Simulation summary

compound  space group  case  functional  result
Au3CuSn4  C2/m  (100) surface, 16.1 Å thick film  GGA-PBEsol  ⟨dNN⟩ 2.672 Å; z_max − z_min of the slab's atomic positions 15.70 Å; minimum nearest-neighbour distance 2.542 Å
TlBiSe2  R-3m  (11-20) surface, 10.8 Å film  GGA-PBE  ⟨dNN⟩ 2.961 Å; z_max − z_min of the slab's atomic positions 8.759 Å; minimum nearest-neighbour distance 2.796 Å
CdN2Si  R3m  (11-20) surface, 9.5 Å thick film  GGA-PBE  ⟨dNN⟩ 1.832 Å; z_max − z_min of the slab's atomic positions 9.016 Å; minimum nearest-neighbour distance 1.653 Å
IrNiSi2Ti2  Pmn21  (100) surface, 7.4 Å thick film  r²SCAN  ⟨dNN⟩ 2.370 Å; z_max − z_min of the slab's atomic positions 6.182 Å; minimum nearest-neighbour distance 2.191 Å
MnP-type PW  Pnma  (100) surface, 11.4 Å thick film  GGA-PBEsol  ⟨dNN⟩ 2.442 Å; z_max − z_min of the slab's atomic positions 10.25 Å; minimum nearest-neighbour distance 2.409 Å
LuTaO4  P2/c  (001) surface, 5.2 Å film  GGA-PBE  ⟨dNN⟩ 1.909 Å; z_max − z_min of the slab's atomic positions 4.421 Å; minimum nearest-neighbour distance 1.820 Å
ordered Sn0.75Ge0.25Se2  P-3m1  two-dimensional crystal, 2L  PBE+D3(BJ)  ⟨dNN⟩ 2.650 Å; height difference Δz between the highest and lowest atoms 9.176 Å; mean interlayer distance 5.962 Å
ordered In0.5Al0.5Bi  Amm2  (010) surface, 12.1 Å thick film  GGA-PBEsol  ⟨dNN⟩ 2.929 Å; z_max − z_min of the slab's atomic positions 10.05 Å; minimum nearest-neighbour distance 2.854 Å
r-BN  -  two-dimensional crystal, 2L  rev-vdW-DF2  ⟨dNN⟩ 1.450 Å; height difference Δz between the highest and lowest atoms 3.300 Å; mean interlayer distance 3.300 Å
MnNb2  -  (0001) thin film, ~11 Å thick ({111} of the parent cubic lattice), outermost Nb replaced by Ta  GGA-PBE  ⟨dNN⟩ 2.637 Å; height difference Δz between the highest and lowest atoms 10.02 Å; nearest-neighbor distance between a substituted site and the rest of the film 2.679 Å
LiPtSc2  Fm-3m  (110) surface, 9.2 Å thick film  r²SCAN  ⟨dNN⟩ 2.754 Å; minimum nearest-neighbour distance 2.623 Å
CoNiSi4  I41/amd  (110) surface, 7.5 Å thick film  GGA-PBEsol  ⟨dNN⟩ 2.299 Å; z_max − z_min of the slab's atomic positions 5.748 Å; minimum nearest-neighbour distance 2.268 Å
O3-type CrNaS2  -  (11-20) surface, 8.8 Å thick film  r²SCAN  ⟨dNN⟩ 2.461 Å; z_max − z_min of the slab's atomic positions 7.519 Å; minimum nearest-neighbour distance 2.283 Å
CTaW  P3m1  (11-20) surface, 6.1 Å thick film  GGA-PBEsol  ⟨dNN⟩ 2.084 Å; z_max − z_min of the slab's atomic positions 4.654 Å; minimum nearest-neighbour distance 2.035 Å
Ge2W  I4/mmm  (001) surface, 16.6 Å thick film  GGA-PBE  ⟨dNN⟩ 2.699 Å; z_max − z_min of the slab's atomic positions 15.25 Å; minimum nearest-neighbour distance 2.677 Å
trigonal F6Li2Zr  -  (10-10) surface, 8.6 Å thick film  GGA-PBEsol  ⟨dNN⟩ 1.946 Å; z_max − z_min of the slab's atomic positions 7.169 Å; minimum nearest-neighbour distance 1.872 Å
HfSe2SnTe2  Pm  two-dimensional crystal, 1-layer  r2SCAN+D3(BJ)  ⟨dNN⟩ 2.736 Å; height difference Δz between the highest and lowest atoms 3.508 Å; a-axis lattice constant 3.828 Å; b-axis length 6.985 Å
LaRu2Si2  I4/mmm  (100) surface, 4.2 Å thick film  GGA-PBEsol  ⟨dNN⟩ 2.461 Å; z_max − z_min of the slab's atomic positions 2.138 Å; minimum nearest-neighbour distance 2.340 Å
Al3Cu2  Immm  (001) surface, 20.8 Å thick film  GGA-PBEsol  ⟨dNN⟩ 2.630 Å; z_max − z_min of the slab's atomic positions 19.47 Å; minimum nearest-neighbour distance 2.608 Å
S3Ti  P21/m  two-dimensional crystal, 2L  r2SCAN+D3(BJ)  ⟨dNN⟩ 2.242 Å; height difference Δz between the highest and lowest atoms 14.38 Å; mean interlayer distance 8.718 Å
Ga2AlP3  Imm2  (010) surface, 11.7 Å film  GGA-PBE  ⟨dNN⟩ 2.361 Å; z_max − z_min of the slab's atomic positions 10.11 Å; minimum nearest-neighbour distance 2.342 Å
SbTe  P-3m1  (10-10) surface, 5.0 Å thick film  GGA-PBEsol  ⟨dNN⟩ 2.815 Å; z_max − z_min of the slab's atomic positions 4.525 Å; minimum nearest-neighbour distance 2.711 Å
B2CoFe  Pmc21  (010) surface, 3.9 Å thick film  GGA-PBEsol  ⟨dNN⟩ 1.858 Å; z_max − z_min of the slab's atomic positions 2.779 Å; minimum nearest-neighbour distance 1.690 Å
AlMn3Zn2  P4/mmm  (110) surface, 3.9 Å thick film  GGA-PBE  ⟨dNN⟩ 2.618 Å; z_max − z_min of the slab's atomic positions 2.172 Å; minimum nearest-neighbour distance 2.584 Å
low cristobalite (O2Si)  -  (001) surface, 5.3 Å thick film  GGA-PBEsol  ⟨dNN⟩ 1.582 Å; minimum nearest-neighbour distance 1.531 Å
Bi  -  (0001) thin film, approximately 8 Å thick, with Sb on the outermost Bi sites  GGA-PBEsol  ⟨dNN⟩ 3.020 Å; height difference Δz between the highest and lowest atoms 5.415 Å; nearest-neighbor distance between a substituted site and the rest of the film 3.020 Å
ordered In0.5Al0.5P0.5As0.5  P3m1  (11-20) surface, 8.2 Å thick film  GGA-PBE  ⟨dNN⟩ 2.449 Å; z_max − z_min of the slab's atomic positions 7.101 Å; minimum nearest-neighbour distance 2.325 Å
HfMnGe  P-62m  (10-10) surface, 22.6 Å film  GGA-PBEsol  ⟨dNN⟩ 2.547 Å; z_max − z_min of the slab's atomic positions 21.19 Å; minimum nearest-neighbour distance 2.399 Å
HfN3TiZr  Imm2  (010) surface, 4.5 Å thick film  GGA-PBE  ⟨dNN⟩ 2.160 Å; z_max − z_min of the slab's atomic positions 2.475 Å; minimum nearest-neighbour distance 2.135 Å
CuLiS  P63/mmc  (11-20) surface, 9.7 Å thick film  r²SCAN  ⟨dNN⟩ 2.293 Å; z_max − z_min of the slab's atomic positions 8.468 Å; minimum nearest-neighbour distance 2.137 Å
CGe4Si5  R3m  (11-20) surface, 5.6 Å thick film  GGA-PBEsol  ⟨dNN⟩ 2.260 Å; z_max − z_min of the slab's atomic positions 4.802 Å; minimum nearest-neighbour distance 1.593 Å
Cu2InAl3  Fmm2  (110) surface, 6.5 Å film  GGA-PBEsol  ⟨dNN⟩ 2.537 Å; z_max − z_min of the slab's atomic positions 5.225 Å; minimum nearest-neighbour distance 2.451 Å